First-principles data

Compound	Case	Functional	Remark	Result
amorphous In-Ga-Zn-O (In:Ga:Zn = 1:4:1)	O atom (bonded to 3 Ga and 1 Zn at 1.86 to 2.26 Å), quenched sample no. 3, free of defects	HSE06 on r2SCAN geometries	such values missed their lab check; a learned potential made the glass	quadrupole coupling C_Q of ¹⁷O 3.52 MHz
C_Si at the coincidence-site-lattice interface between Si-terminated NiSi2(111) and O-terminated α-quartz SiO2(0001)	areal solute density 1/0.88 nm⁻², commensurate 7:4 surface cells, θ = 19.1°, ε(SiO2) = 2.4%, 2.4%	RPBE	not checked against measurements; an idealized interface, with no sites tried inside the SiO2; the partner has distorted	segregation energy from its most stable form, off the lattice sites beside an empty Si site, in bulk NiSi2 (negative if bound) (most stable site) -2.04 eV
amorphous In-Ga-Zn oxide (In:Ga:Zn = 5:1:6)	O atom (bonded to 4 Zn; 3.28 Å from the defect) at interstitial H (charge -1; as H on metal; nearest metals Zn at 1.7 Å, Zn at 1.8 Å, Zn at 2.9 Å, Zn at 2.9 Å and In at 3.1 Å)	LAK on r2SCAN geometries	such values missed their lab check; a learned potential made the glass; usually not the lowest form at this charge	quadrupole coupling C_Q of ¹⁷O -2.05 MHz
aqueous [Ti(NO3)(H2O)5]²⁺	pentagonal bipyramidal, doublet, ligand bound by 2 O; ligand, in any protonation state: nitrate	B3LYP-D4/C-PCM with 12 explicit outer waters	-	mean bond length from Ti to the ligand's O 2.228 Å; mean bond length from Ti to water 2.085 Å; number of hydrogen bonds donated to the outer waters 9; number of hydrogen bonds accepted from the outer waters 2
the gas-phase ion-pair formation e⁻ + Co(EtCp)(OH) → Co(EtCp)⁺ + OH⁻ + e⁻	-	r2SCAN-D4//ωB97X-D3(BJ)	not checked against measurements	thermochemical threshold energy at 0 K 9.11 eV
Zr substituting for one Si atom at a depth of 1.4 Å in Si-terminated RhSi(011) (MnP structure)	indices refer to a cell with b < a < c	BEEF-vdW on rescaled rev-vdW-DF2 geometries	the same calculation in rev-vdW-DF2 missed its lab check on pure metals; a whole plane shifted sideways, so it may depend on the slab's size	substitution energy (Zr taken from solid Zr, Si returned to solid Si) 1.23 eV
amorphous In-Ga-Zn-O (In:Ga:Zn = 3:1:1)	In atom (bonded to 5 O; 2.63 Å from the defect) at an O vacancy (charge +2; the missing O was bonded to 3 In and 1 Zn; nearest metals Zn at 2.1 Å, In at 2.3 Å, In at 2.4 Å, In at 2.6 Å and Ga at 3.8 Å)	LAK on r2SCAN geometries	such values missed their lab check, which had only other elements; a learned potential made the glass	quadrupole coupling C_Q of ¹¹⁵In -274 MHz
a-Y2Si2O7	one He atom, at one cell's bottleneck, in a ring of 2 Y, 2 Si and 4 O atoms, centred 1.42 Å from the nearest atom of the undisturbed glass, closest contact He to O 2.04 Å	r2SCAN+rVV10	not checked against measurements; a learned potential made the glass; bonds of the glass change	barrier to permeation (highest point of the easiest path through the glass, relative to the free gas) 1.37 eV; barrier to diffusion (highest point of the easiest path through the glass, relative to the lowest site) 1.34 eV; zero-point correction to the barrier to permeation 0.07 eV